We ran r²SCAN with HSE06 band edges on a Mg atom occupying a Ga lattice site in monoclinic ordered Ga0.25Al0.75N [Pm] (in the growth that favours it most) (remark: further charges may be stable) and found that its formation energy for E_F in the middle of the band gap is 0.66 eV.
We ran r²SCAN+rVV10 on Cu2HgGeTe2Se2 [C2] and found that its rms displacement of Ge along the a axis at 298 K is 0.099 angstrom, its √⟨u_b²⟩ of Ge at 298 K is 0.103 angstrom, its r.m.s. amplitude of thermal vibration of Ge along the c-axis at T = 298 K is 0.104 angstrom, its rms displacement of Te along the a axis at 298 K is 0.114 angstrom, its √⟨u_b²⟩ of Te at 298 K is 0.109 angstrom and its r.m.s. amplitude of thermal vibration of Te along the c-axis at T = 298 K is 0.110 angstrom.
When Zr2FeIr2CuAl2 [P-4m2] is calculated with r²SCAN + SOC, the magnetocrystalline anisotropy energy per unit volume is 2.51 MJ/m³ and the magnetic anisotropy ΔE is 1.9 meV per magnetic atom.
We ran r2SCAN meta-GGA on the 197Au Mössbauer spectrum of BaCa2Au [Cmcm] and found that its QS(Au) is 1.44 mm/s, its principal EFG component V_zz at the Au site is 12.9 ×10²¹ V/m² and its EFG asymmetry parameter η at the Au site is 0.60.
When Y2CoAu [P4/mmm] is calculated with r²SCAN + SOC, the magnetocrystalline anisotropy energy per unit volume is -1.00 MJ/m³ and the magnetic anisotropy ΔE is -0.53 meV per magnetic atom.
We ran r²SCAN+rVV10 on a film of TiC(100) on SiO2(001) (P41212) (remark: this method failed a lab check: work of separation) and found that its interfacial work of separation is 0.60 J/m^2.
We ran r²SCAN+rVV10 with HSE06 band edges on a N atom occupying a Se lattice site in B1 barium selenide and found that its number of unpaired electrons in the +3 charge state is 2.
We ran r²SCAN+rVV10 with HSE06 band edges on SiS2(110) covered by ZnCN2(100) (remark: this method missed its lab check) and found that its valence band lineup (ZnCN2 measured from SiS2) is 0.30 eV and its conduction band lineup (ZnCN2 measured from SiS2) is 1.35 eV.
When CsPbPO4 [Pnma] (at 300 K) is calculated with r2SCAN meta-GGA, the median v_g (heat carriers, highest-κ direction) is 1.1 km/s and the median relaxation time of heat-carrying phonons along the highest-κ direction is 3.1 ps.
When a complex of a Sr atom occupying a Zr lattice site and a Cl atom occupying an O lattice site in m-zirconium dioxide is calculated with HSE06 hybrid DFT (remark: the host may rearrange around Cl_O(+3); the host may rearrange around Sr_Zr(+2)), the binding energy for Fermi level at the host's own trapped hole's level (positive means attraction) is 0.83 eV.
When free holes in rhombohedral InSbTe2 [R3m] is calculated with HSE06 + SOC, the S at carrier concentration 1e+18 cm⁻³ and T = 900 K is 4 μV/K.
When tetragonal Al5FeNi4 [P4/mmm] is calculated with r²SCAN + SOC, the magnetocrystalline anisotropy energy per unit volume is 0.0010 MJ/m³ and the magnetic anisotropy ΔE is 0.0007 meV per magnetic atom.
We ran r²SCAN+rVV10 on orthorhombic AuLaSSrTe2 [Cmcm] and found that its principal EFG component V_zz at the Au site is -7.80 ×10²¹ V/m², its EFG asymmetry parameter η at the Au site is 0.34, its unsigned quadrupole coupling constant (QCC) of Au is 103 MHz and its highest zero-field quadrupole resonance frequency of the Au nuclei is 52.6 MHz.
When rhombohedral KO8S2V [R-3] is calculated with r²SCAN + SOC, the magnetocrystalline anisotropy energy per unit volume is -0.11 MJ/m³ and the magnetic anisotropy ΔE is -0.11 meV per magnetic atom.
When free holes in trigonal Cl6InNa3 [P-31c] is calculated with HSE06 + SOC (remark: The holes are so heavy that they may hop rather than move in bands, which the calculation assumes), the S at carrier concentration 1e+18 cm⁻³ and T = 900 K is 908 μV/K, the S at carrier concentration 1e+19 cm⁻³ and T = 900 K is 710 μV/K, the S at carrier concentration 1e+20 cm⁻³ and T = 900 K is 512 μV/K and the S at carrier concentration 1e+21 cm⁻³ and T = 900 K is 314 μV/K.
We ran r2SCAN meta-GGA on monoclinic HgIMnO6 [C2] and found that its highest zero-field quadrupole resonance frequency of the Mn nuclei is 11.9 MHz.
We ran r²SCAN+rVV10 on monoclinic Bi4PtRh [P21/c] and found that its principal EFG component V_zz at the Pt site is -1.48 ×10²¹ V/m² and its EFG asymmetry parameter η at the Pt site is 0.82.
We ran r²SCAN+rVV10 on rhombohedral CdInSbSe [R3m] and found that its r.m.s. amplitude of thermal vibration of Cd along the c-axis at T = 298 K is 0.145 angstrom, its rms displacement of Cd perpendicular to c at 298 K is 0.151 angstrom, its r.m.s. amplitude of thermal vibration of In along the c-axis at T = 298 K is 0.144 angstrom, its rms displacement of In perpendicular to c at 298 K is 0.140 angstrom, its r.m.s. amplitude of thermal vibration of Sb along the c-axis at T = 298 K is 0.131 angstrom and its rms displacement of Sb perpendicular to c at 298 K is 0.134 angstrom.
We ran r2SCAN meta-GGA on tetragonal AuCu2GeS4 [I-42m] and found that its principal EFG component V_zz at the Au site is 8.14 ×10²¹ V/m² and its EFG asymmetry parameter η at the Au site is 0.00.
We ran r²SCAN+rVV10 on a film of Sr(0001) on MgO(100) and found that its interface dipole potential step ΔV is 0.96 eV.
We ran HSE06 + SOC on the InAlN (In fraction 0.375)/GaN heterojunction on ZnO(0001) (remark: this method failed a lab check: barrier for holes) and found that its valence band lineup (In0.375Al0.625N measured from GaN) is -0.199 eV.
We ran r²SCAN + SOC on monoclinic FeIr2Ni4 [C2/m] and found that its orbital magnetic moment of iron with spins along [101] is 0.092 Bohr magnetons, its orbital magnetic moment of iridium with spins along [101] is 0.064 Bohr magnetons, its orbital moment of Fe with magnetisation in the [−0.46 0 1] direction is 0.096 Bohr magnetons and its orbital moment of Ir with magnetisation in the [−0.46 0 1] direction is 0.080 Bohr magnetons.
When n-type conduction in tetragonal Ba3F2O5Sc2 [I4/mmm] is calculated with HSE06 + SOC, the S at carrier concentration 1e+18 cm⁻³ and T = 900 K is -673 μV/K, the S at carrier concentration 1e+19 cm⁻³ and T = 900 K is -476 μV/K, the S at carrier concentration 1e+20 cm⁻³ and T = 900 K is -288 μV/K and the S at carrier concentration 1e+21 cm⁻³ and T = 900 K is -146 μV/K.
We ran r2SCAN meta-GGA on Cu2MgSiS4 [I-42m] and found that its n (E ⊥ c) is 2.434 and its n_c is 2.522.
We ran r²SCAN + SOC on Li5MoBr8 [Cmmm] and found that its orbital moment of Mo with magnetisation in the [0.73 1 0] direction is -0.012 Bohr magnetons and its orbital moment of Mo with magnetisation in the [1 −0.37 0] direction is -0.015 Bohr magnetons.
We ran r2SCAN meta-GGA on RbBe2F5 [C2] and found that its 1D u_rms(Rb) at 0 K is 0.055 angstrom, its 1D u_rms(Be) at 0 K is 0.065 angstrom and its 1D u_rms(F) at 0 K is 0.071 angstrom.
When the 193Ir Mössbauer spectrum of monoclinic Cs2F10H4Ir [P21/c] is calculated with r2SCAN meta-GGA, the QS(Ir) is -6.33 mm/s, the principal EFG component V_zz at the Ir site is -40.5 ×10²¹ V/m² and the EFG asymmetry parameter η at the Ir site is 0.27.
We ran HSE06 hybrid DFT on a Se atom occupying an Al site in non-crystalline LaAlO3 (mean over sites) (remark: this method failed its lab check; a learned potential made the glass; the carrier often lies away from the defect) and found that its (2+/3+) charge transition level above the VBM is 1.56 eV, its (2+/3+) charge transition level below the CBM is 3.71 eV, its (+/2+) charge transition level above the VBM is 0.73 eV, its (+/2+) charge transition level below the CBM is 4.54 eV, its (+/3+) charge transition level above the VBM is 1.14 eV and its (+/3+) charge transition level below the CBM is 4.13 eV.
We ran r²SCAN+rVV10 on tetragonal BaRhSi [P4/nmm] and found that its ρ × λ (worst axis) is 77.1 ×10⁻¹⁶ Ω m².
When free holes in monoclinic Nb2PdS6 [C2/m] is calculated with HSE06 + SOC, the S at carrier concentration 1e+18 cm⁻³ and T = 900 K is 1 μV/K.
We ran r²SCAN with HSE06 band edges on a Nb atom occupying a Zr lattice site in reidite (zirconium silicate) (in the growth that favours it most) and found that its formation energy for E_F in the middle of the band gap is 0.20 eV.
We ran r²SCAN with HSE06 band edges on an Y self-interstitial in monoclinic yttrium oxyfluoride (YOF) [P21/c] (in the growth that favours it most) (remark: further charges may be stable) and found that its defect formation energy ΔH_D,q (q = +1, E_F = E_V) is 0.08 eV.